DFT results

rev-vdW-DF2 predicts that MoO2Cl2(ads) → MoOCl2(ads) + O(ads) on Mo(110) at a Cl precoverage of 5.3 nm⁻² (slab area 1.12 × 10⁻¹⁴ cm² per cell) (remark: the layer rearranges into a higher form than its reference, and a lower one may exist) has a Mo-O bond length in the transition state (breaking bond) of 2.75 Å, an abs(ν_imag) at the TS, rigid slab of 44 1/cm, a net Bader charge of the adsorbate at the transition state of -1.96 e and an E_ZPE(TS) − E_ZPE(IS) of -0.01 eV.